HISS gives Co3PtMn4 (Im-3m) (remark: doubtful) an atomic volume of 15 Å3/atom. GGA-PBEsol predicts that Al₂SSe₂ (Imm2) has an atomic volume of 24 Å3/atom. SevenNet-0 (machine-learned potential) predicts that SrSnS₃ (R-3c) has an atomic volume of 25 Å3/atom. MACE-MPA-0 (machine-learned potential) gives IrNiSi (P4₂/mmc) an atomic volume of 14 Å3/atom. HSE06 predicts that Ag₃Au₂Sn (C2) has an atomic volume of 18 Å3/atom. LDA predicts that Sn₂STe (Cm) has an atomic volume of 27 Å3/atom. LDA gives LaAgCuZn3 (P-6m2) an atomic volume of 17 Å3/atom. LDA predicts that Pb₄SnS₃Te₂ (Imm2) has an atomic volume of 28 Å3/atom.